Simulation summary

Calculations on gaseous WCl5(NH2) (name: amidopentachlorotungsten) with G0W0@ωB97X-D3(BJ)//ωB97X-D3(BJ) (remark: not checked against measurements) yield a binding energy of occupied level 13, counted from the highest, with levels of like energy grouped of 18.2 eV, a binding energy of occupied level 14, counted from the highest, with levels of like energy grouped of 24.8 eV, a binding energy of occupied level 15, counted from the highest, with levels of like energy grouped of 25.1 eV, a binding energy of occupied level 16, counted from the highest, with levels of like energy grouped of 25.7 eV and a binding energy of occupied level 17, counted from the highest, with levels of like energy grouped of 27.7 eV.

Calculations on gaseous IrI3 (name: iridium triiodide) with G0W0@ωB97X-D3(BJ)//ωB97X-D3(BJ) (remark: not checked against measurements; a ground state's spin is unsure) yield a binding energy of occupied level 1, counted from the highest, with levels of like energy grouped of 8.6 eV, a binding energy of occupied level 2, counted from the highest, with levels of like energy grouped of 8.9 eV, a binding energy of occupied level 3, counted from the highest, with levels of like energy grouped of 9.4 eV, a binding energy of occupied level 4, counted from the highest, with levels of like energy grouped of 10.1 eV, a binding energy of occupied level 5, counted from the highest, with levels of like energy grouped of 11.5 eV and a binding energy of occupied level 6, counted from the highest, with levels of like energy grouped of 11.9 eV.

With transition-state theory on r²SCAN+rVV10, we obtain for the reaction Zr-O + CH3OH → Zr-OCH3 + H-O of one molecule with one Zr-O bond in amorphous ZrO2 (at one 2.02 Å bond picked for a low transition state, with the attacked Zr bonded to 6 O, and the leaving O to 3 Zr at angles of 130° and 132° to the bond) (remark: not checked against measurements; a learned potential made the glass; other bonds change too; the search is unsure in glasses with a metal; the attacked bond doesn't fully break; no tunnelling or back reaction) a log₁₀ k (k in s⁻¹, from the reactant complex, 400 °C) of 8.1, a log₁₀ of the pseudo-first-order rate constant per bond in s⁻¹, in equilibrium with gas at 1 bar and 400 °C of -4.8, a log₁₀ k (k in s⁻¹, from the reactant complex, 900 °C) of 10.2 and a log₁₀ of the pseudo-first-order rate constant per bond in s⁻¹, in equilibrium with gas at 1 bar and 900 °C of -1.4.

With r²SCAN+rVV10//rev-vdW-DF2, we obtain for Co(CH$_{2}$CHCH$_{2}$)(CO)$_{3}$(ads) → Co(CH$_{2}$CHCH$_{2}$)(CO)$_{2}$(ads) + CO(ads) on Co(0001) (remark: this method puts whole depositions too far uphill; a ligand is bound by another atom than usual; its magnetic state may differ from rev-vdW-DF2's) a reaction energy relative to isolated adsorbed species, without coadsorbate interactions of -0.36 eV.

With r²SCAN+rVV10, we obtain for a Zr atom (in C6H18N3Zr; bonded to 3 N, and to N of the surface) of the adsorbed product of the step Zr(NMe2)4 → Zr(NMe2)3* + NMe2* on pristine TiN (100) facet (0.86 nm⁻² coverage) (remark: the program warned about the relaxation's electronic state; the product may have lower forms) a distance from Zr to its nearest bonded N neighbour of 2.05 Å, a max. Zr-N bond distance of 2.17 Å, a length of the Zr-N bond to the substrate of 2.12 Å and a height relative to the topmost heavy atom of the surface before adsorption of 2.2 Å.

With transition-state theory on r²SCAN+rVV10, we obtain for the reaction O-SnBr3* + H2O → O-SnBr2(OH)* + HBr (co-reactant's ligand exchange; following O-H* + SnBr4 → O-SnBr3* + HBr; the grafted Sn is bonded to one O of the surface) on α-cristobalite SiO$_{2}$(101) surface with 4.9 single silanol groups/nm² (1.63 nm² supercell) (remark: this method missed its lab check on barriers; the products lie above the transition state) a log10(k$_{f}$/s⁻¹) at 400 °C starting from the adsorbed pre-reaction complex of 4.5.

Calculations on a hydroxyl's H at interstitial H (charge -1; with two electrons trapped on metals) in amorphous Ga-Zn oxide (Ga:Zn = 1:1) with LAK on r²SCAN geometries (remark: such values missed their lab check, which had only other elements; a learned potential made the glass; some sites may ionize in a larger cell; most sites include a lasting rearrangement of the glass) yield a size of the quadrupole coupling C_Q of ²H, mean over the 6 sites where its O is bonded to 2 Zn of 0.263 MHz and a size of the quadrupole coupling C_Q of ²H, mean over the 6 sites where its O is bonded to 3 Zn of 0.204 MHz.

Calculations on a Zn atom (bonded to 4 O; 3.74 Å from the defect) at an O vacancy holding two H (charge +2; as one H on metal and a hydroxyl; the missing O was bonded to 1 Ga and 3 Zn; nearest metals Ga at 1.7 Å, Zn at 2.1 Å, Zn at 2.3 Å, Zn at 2.9 Å and Ga at 3.4 Å) in amorphous Ga-Zn oxide (Ga:Zn = 1:2) with HSE06 on r²SCAN geometries (remark: such values missed their lab check; a learned potential made the glass) yield a nuclear quadrupole coupling constant C_Q of ⁶⁷Zn of -17.9 MHz.